First-principles data

[r²SCAN with HSE06 band edges] bixbyite O3Sc2, In replacing Sc (In_Sc), 8a site, 6-fold coordinated by O, average neighbour distance 2.12 Å, at the chemical potentials giving the lowest formation energy, μ_In = -2.98 eV and μ_Sc = -8.01 eV referenced to the elements (remark: not checked against measurements): E_f(q = 0, E_F = E_VBM) = 0.23 eV, E_f(q = -1, E_F = E_VBM) = 5.80 eV, E_f(q = -2, E_F = E_VBM) = 10.59 eV, defect formation energy at mid-gap = 0.23 eV
[ωB97M-V//r²SCAN+rVV10] HCl adsorbed on low-cristobalite SiO2(101) with a surface F density of 4.9 nm⁻², molecular adsorption, coverage 0.61 nm⁻² (remark: not checked against measurements): adsorption energy, defined as E(adsorbate/surface) − E(surface) − E(free adsorbate) = -0.22 eV
[harmonic transition-state theory on r²SCAN+rVV10//rev-vdW-DF2] the reaction H2O* + I* → HI* + OH* on Si-terminated NiSi2(111) (remark: the same calculation in rev-vdW-DF2 missed its lab check on barriers; no saddle was found on the path): lg(k_rev/s⁻¹) at 300 °C, site-normalised, unit coverages = 12.8
[HISS] wurtzite AlN (P63mc, hexagonal), C replacing N (C_N), M_tot = 2 μ_B at q = +1, M_tot = 1 μ_B at q = 0 (remark: such values missed their lab check): Franck–Condon shift d_FC in charge state +1, from the geometry of charge state 0 = 0.86 eV, S (q = +1, from the q = 0 geometry) = 14, effective vibrational energy ħΩ of the charge +1 state along the +1/0 configuration coordinate = 53 meV, Franck–Condon shift d_FC in charge state 0, from the geometry of charge state +1 = 0.97 eV, S (q = 0, from the q = +1 geometry) = 14, effective vibrational energy ħΩ of the charge 0 state along the +1/0 configuration coordinate = 61 meV
[HSE06 ΔSCF on r²SCAN geometries] monoclinic HfO2 (P21/c, monoclinic), Mg replacing Hf complexed with Sn replacing Hf (Mg_Hf–Sn_Hf), charge 0, atom: Sn with 6 O at 2.02 to 2.22 Å, part of the defect (remark: such values missed their lab check, which had only other elements): Sn 3d XPS chemical shift vs. Sn on the Hf site (q = 0) = 0.25 eV
[ωB97M-V/SMD//B3LYP-D4] the aqueous cleavage of the Si-Ge bond of SiH(GeH3)(SiH3)-GeH3 (a cluster model of SiGe) by OH⁻, 3 further explicit waters, etchant at 1 mol/L, direct path with no adduct (remark: this method missed its lab check; ωB97M-V's barriers for Ge and SiGe are far above those from measured etch rates): Δ‡G at 25 °C (greatest increase from the reactants or any preceding local minimum) = 66.3 kJ mol⁻¹, lg(k/s⁻¹) per bond from Eyring theory at 25 °C and c(etchant) = 1 mol/L = 1.2, base-10 logarithm of the second-order rate constant per bond in L/(mol·s) from the Eyring equation at 25 °C and infinite dilution = 1.2
[ωB97X-D3(BJ)] gaseous TaF4(OSiMe3), name: tetrafluoro(trimethylsiloxo)tantalum: shortest Ta–F bond length (central atom to ligand) = 1.874 Å, longest Ta–F distance from the central atom to a ligand = 1.898 Å, Ta-O internuclear distance = 1.833 Å, smallest F–Ta–F bond angle = 87 °, largest angle subtended at Ta by two F atoms = 166 °, smallest F–Ta–O bond angle = 96 °
[scalar-relativistic MP2] scandium–bismuth neutral-atom pair in isolation, lowest electronic state found, head-on collision, vs. center-of-mass energy (remark: not checked against measurements; lacks spin-orbit coupling, which matters here): apsis of the collision at 1 eV = 2.054 Å, apsis of the collision at 3 eV = 1.954 Å, apsis of the collision at 10 eV = 1.761 Å, apsis of the collision at 30 eV = 1.492 Å, apsis of the collision at 100 eV = 1.182 Å
[ωB97M-V//ωB97X-D3(BJ)] gas-phase dissociative ionization e⁻ + Al(OiPr)3 → Al(OiPr)2 + OiPr⁺ (rearranged) + 2 e⁻ (remark: not checked against measurements): thermodynamic threshold energy at 0 K = 10.65 eV
[ωB97X-D3(BJ)] gaseous GeF(OH), name: fluoro(hydroxo)germanium: ω_harm (mode 1 of 6, numbered by increasing wavenumber) = 259 1/cm, ω_harm (mode 2 of 6, numbered by increasing wavenumber) = 501 1/cm, ω_harm (mode 3 of 6, numbered by increasing wavenumber) = 644 1/cm, ω_harm (mode 4 of 6, numbered by increasing wavenumber) = 726 1/cm, ω_harm (mode 5 of 6, numbered by increasing wavenumber) = 824 1/cm, ω_harm (mode 6 of 6, numbered by increasing wavenumber) = 3854 1/cm
[DFT-HSE06] α-Al2O3 (R-3c, rhombohedral), interstitial O (O_i), charge state +1, total spin 1/2, approximate point group C1: total spin population on the Al atoms = 0.00 electrons, total spin population on the O atoms = 1.00 electrons
[scalar-relativistic CCSD(T)] an isolated pair of neutral Zr and Te atoms, lowest electronic state found, head-on collision, by centre-of-mass energy (remark: not checked against measurements): apsis of the collision at 1000 eV = 0.704 Å, apsis of the collision at 3000 eV = 0.4999 Å
[DFT-PBEsol] Be-substituted rocksalt MgO (4 Be_Mg per 16-f.u. cell), single quasirandom supercell, space group P1, (001) film with in-plane lattice fixed to that of NbN (remark: not checked against measurements; the rock-salt cell is far from its ideal form): strain energy relative to the unstrained cell = 47.3 meV per formula unit, average in-plane normal stress (positive in tension) = 2.1 GPa, biaxial strain (positive = tensile) = 4.94 %
[spin-polarized r²SCAN+rVV10 on geometries relaxed without spin] short-circuited capacitor of tetragonal P4mm PbTiO3(001) with VN(001) electrodes, 17 cation planes thick, ending in TiO2, rock-salt VN strained to fit the film, abrupt single-domain model (remark: the same calculation in HSE06 missed its lab check; the electrode is strained by up to 5.3%; sensitive to the k-mesh; carriers spilled into the film in r2SCAN+rVV10, so barriers and fields reflect a pinned band edge, not the interface): electron barrier height for polarization directed away from the interface = 0.30 eV, electron barrier height for polarization directed toward the interface = -0.36 eV, φ_Bp at the interface where P points from the electrode into the film = 1.69 eV, Schottky barrier for holes Φ_Bp (P toward the contact) = 2.35 eV
[HSE06 (relaxed in HSE06)] Cl dopant at the O site of amorphous In-Zn-O with cation ratio In:Zn = 1:3, for E_F at the conduction band minimum and ½Cl2 and ½O2 reservoirs, at the oxygen site formerly bound to zinc at 1.92 and 2.15 Å and indium at 2.17 and 2.43 Å (remark: a learned potential made the glass; not checked against measurements; one site in one model): energy required to form the defect in charge state +1 = 1.58 eV
[DFT-PBEsol] Ba3Ge16Rh4 (I4/mmm, tetragonal), relaxed using the r2SCAN functional: (ρ₀λ)_a, constant mean free path = 18.6 ×10⁻¹⁶ Ω m², (ρ₀λ)_c, constant mean free path = 34.2 ×10⁻¹⁶ Ω m², resistivity × mean free path (constant MFP, based on direction-averaged conductivity) = 22.0 ×10⁻¹⁶ Ω m²